Calculated properties

| Crystal | Symmetry | Method | Result |
|---|---|---|---|
| TlAgCoWO₆ | P3 | the learned potential PET-OMATPES, at its own relaxed structure and not DFT's | volume in a learned potential, at its own relaxed structure 12.21 Å³ per atom; formation energy in a learned potential, at its own relaxed structures -1.265 eV per atom; energy above rivals in a learned potential, at its own relaxed structures 215 meV per atom |
| BaMg2BeSe4 | Ama2 | HSEsol | calculated band gap 3.15 eV |
| NbSiBr7Cl | C2/m | HSE06 hybrid DFT | calculated least direct gap 2.01 eV |
| Eu3SnI8 | P1 | r2SCAN+rVV10 | formation energy -1.50 eV/atom |
| Li₂Be₂O₃ | Pnnm | r2SCAN meta-GGA | bulk modulus 156 GPa |
| MnCl2 | P2/m | DFT (PBE) | largest atomic moment 4.33 μB; magnetisation 0.28 T; lead of parallel spins over the best other order -48 meV per magnetic atom |
| K₂ThI₆ | P3̄1m | HSE06 hybrid DFT | calculated least direct gap 4.35 eV |
| MgCuSn | F-43m | PET-MAD corrected by r2SCAN, by thermodynamic integration | change of volume on melting by a potential corrected by DFT 2.9 % |